SrMg₈Ga₄ in I4/mmm was studied in DFT-r2SCAN, where its net magnetization equals 0.0 μB/atom.
InSn₆Te₈(101̄4) in R3̄ was studied in r2SCAN+rVV10, where its work function Φ equals 5.0 eV.
Within DFT-r2SCAN, a neutral vacancy on the Sr sublattice in Sr₄Ag₃In in Pmm2 (Sr-rich chemical potentials) is found to have a defect formation energy of 1.6 eV.
V₅Sb₄ in I4/m was studied in DFT-PBEsol, where its E_f equals -0.2 eV/atom.
MgGa₂SiN₄ in I4̄2m was studied in optB86b-vdW, where its density equals 4.62 g/cm³ and its decomposition energy (negative if stable) equals 25 meV atom⁻¹.
Within DFT-r2SCAN, TlAlTe₂ in I4/mcm is found to have an E_form of the lowest-energy stoichiometric antisite pair of 2.76 eV.
Experiment gives MgTiO3 (rhombohedral, R-3) a density of 3.84 g/cm³. lithium niobate-type magnesium titanium trioxide was studied in DFT-r2SCAN, where its density equals 3.93 g/cm³, its decomposition energy (negative if stable) equals 21 meV atom⁻¹ and its cohesive energy (E_coh) equals 6.20 eV/atom.
Mn₆FeZnN₂(001) in P4/mmm was studied in DFT-r2SCAN (remark: on the MnZn side of (001), next to Mn and Zn), where its E_FS(H₂ dissociation, adjacent fragments, r²SCAN) equals 0.09 eV.
Within DFT-r2SCAN, WC-type vanadium(III) nitride(303̄1) is found to have a surface formation energy of 3.3 J m⁻².
Within DFT-r2SCAN, Ba₃SrSi₈O₈N₈(001) in P1 is found to have a surface formation energy of 0.7 J m⁻².
Within DFT-r2SCAN, a C interstitial defect in NdPdP in P6₃/mmc (remark: 4f moments left out) is found to have a binding energy of an extra carbon atom to the host lattice of -2.23 eV, an excess volume of the cell with one added C atom over the pristine cell of 6.5 Å^3 and a ΔM_tot of the cell on adding one C atom of 0.00 μ_B.
The (010) surface of MgHg2Te3 in Cc was studied in r2SCAN+rVV10, where its electron affinity at the semilocal level equals 4.76 eV and its ionisation potential from a semi-local functional equals 5.43 eV.
Within DFT-r2SCAN, Ca₂Al₃Ge(011̄5) in R3̄m is found to have a surface formation energy of 0.9 J m⁻².
The (11-20) surface of HfTiAl in P63/mmc was studied in DFT-r2SCAN, where its surface formation energy equals 2.0 J m⁻².
Within rev-vdW-DF2, telluronevskite (Bi₃TeSe₂) in P3̄m1 is found to have a mean atomic volume of 32 A^3/atom.
Within evGW0 from r2SCAN, ZnInAlSe₄ in I4̄ is found to have an evGW0 direct band gap of 3.03 eV.
Within DFT-r2SCAN, YMn₂Ge₂(112) in I4/mmm is found to have a surface formation energy of 1.2 J m⁻².
Er₃CuAu₂Al₃(112̄1) in P6̄2m was studied in DFT-r2SCAN, where its surface formation energy equals 1.4 J m⁻².
Ag4TeS5 in I4/m was studied in r2SCAN+rVV10, where its density equals 6.26 g/cm³, its decomposition energy (negative if stable) equals 32 meV atom⁻¹, its cohesive energy (E_coh) equals 3.12 eV/atom and its electronic density of states at the Fermi level N(E_F) equals 0.42 per eV per atom.
SiF₄ (silicon(IV) fluoride) in I4̄3m was studied in r2SCAN+rVV10, where its calculated bandgap energy equals 8.8 eV.
Na₂Zn₂S₃ in C2/c was studied in r2SCAN+rVV10, where its B_0 equals 46 GPa.
Within DFT-r2SCAN, a neutral vacancy on the Ca sublattice in Ca₂PtN₂ in I4/mmm is found to have a change in total supercell magnetisation on introducing a vacancy of 0.35 μ_B.
Mn₅Ge in Cmmm was studied in r2SCAN+rVV10, where its E_f equals -0.1 eV/atom.
Fe₇Al₃(0001) in R3̄m (slab: large) was studied in RPBE, where its RPBE-calculated adsorption energy E_ads for COOH equals -1.05 eV, its RPBE-calculated adsorption energy E_ads for HCOO equals -2.06 eV and its E_ads(COOH) − E_ads(HCOO) (RPBE) equals 1.009 eV.
Sc₅Ge₂ in C2/c was studied in DFT-r2SCAN, where its mean atomic volume equals 22 A^3/atom.
Within DFT-r2SCAN, Ca₃PtZn₂ in Pnma is found to have a density of 4.79 g/cm³, a decomposition energy (negative if stable) of 30 meV atom⁻¹, a cohesive energy (E_coh) of 3.02 eV/atom and an electronic density of states at the Fermi level N(E_F) of 0.64 per eV per atom.
Within learned potential, on a structure that it relaxed and DFT didn't, FeNiSi(210) in Pnma (slab: large) is found to have a machine-learning force field (MLFF) adsorption energy ΔE_ads of H at a geometry relaxed only with the MLFF of -0.63 eV, a ML-potential ΔE_ads(CH₃) on the ML-relaxed, not DFT-relaxed, structure of 0.41 eV and a H adsorption energy minus CH₃ adsorption energy from a machine-learned potential (geometry optimised with that potential, not DFT) of -1.04 eV.
HgAlI₄(001) in P1̄ was studied in r2SCAN+rVV10, where its surface formation energy equals 0.1 J m⁻².
Within the study of adsorption in HSE06+D4 (starting from r2SCAN's structures), YNi₄In₆(202̄1) in P6̄m2 (remark: on one of two sides that nearly tie) is found to have a HSE06-D4 E_ad of H of -0.61 eV, an E_ads of CO (HSE06+D4) of -1.934 eV and a HSE06+D4 adsorption energy difference ΔE_H* − ΔE_CO* of 1.32 eV.
As measured, La2O3 (C-form, Ia-3) has an optical gap of 5.6 eV (film, onset of strong absorption, UV absorption edge). bixbyite lanthanum sesquioxide was studied in DFT-HSE06, where its calculated bandgap energy equals 5.0 eV.
Within DFT-r2SCAN, an Ag interstitial defect in Sr₂Mg(PO₄)₂ in P2₁/c is found to have a binding energy of an extra silver atom to the host lattice of -3.25 eV, an excess volume of the cell with one added Ag atom over the pristine cell of 24.4 Å^3 and a ΔM_tot of the cell on adding one Ag atom of 1 μ_B.
Li3NbO4 in I-43m was studied in DD-RSH-CAM with spin-orbit coupling, where its calculated bandgap energy equals 7.1 eV.